(001)-oriented silicon (2×1 surface, bare apart from the active site), band of the Ge-H stretch of GeH bonded to three Si (one mode per cell) at the reacting site before the step Cl* + H* → HCl(g) (at neighbouring atoms of two dimers in one row (Ge-Cl and Ge-H)), A_cell = 2.4 nm²; rev-vdW-DF2; harmonic wavenumber 2012 1/cm